Calculated properties

With DFT-r2SCAN, we obtain for tetragonal BaCl5FSi in I4mm, No. 107 a mean clamped-ion dielectric constant of 2.384, a polarization-averaged long-wavelength refractive index of 1.544 and a n_e − n_o of -0.072.
Calculations on trigonal BaO6PtW in P312, No. 149 with AM05 yield a mean clamped-ion dielectric constant of 5.148, a polarization-averaged long-wavelength refractive index of 2.269 and a n_e − n_o of -0.576.
With r2SCAN+D3(BJ), we obtain for Li2AlGaI8 in C2 a mean clamped-ion dielectric constant of 3.338 and a polarization-averaged long-wavelength refractive index of 1.827.
Calculations on Zn3CdS4 in P-43m with DFT-r2SCAN yield a mean clamped-ion dielectric constant of 5.468, a polarization-averaged long-wavelength refractive index of 2.338 and a n_e − n_o of 0.000.
Calculations on monoclinic Ba5Se2SrTe4 in C2/m, No. 12 with DFT-r2SCAN yield a mean clamped-ion dielectric constant of 5.149 and a polarization-averaged long-wavelength refractive index of 2.269.
Calculations on monoclinic HfO6SnSr2 in C2/m, No. 12 with AM05 yield a mean clamped-ion dielectric constant of 4.186 and a polarization-averaged long-wavelength refractive index of 2.046.
With DFT-r2SCAN, we obtain for orthorhombic Cl3HRb4 in Cmmm, No. 65 a mean clamped-ion dielectric constant of 2.320 and a polarization-averaged long-wavelength refractive index of 1.523.
Calculations on hexagonal IrLiS2 in P6_3/mmc, No. 194 with DFT-PBEsol (remark: doubtful) yield a mean clamped-ion dielectric constant of 11.31 and a polarization-averaged long-wavelength refractive index of 3.362.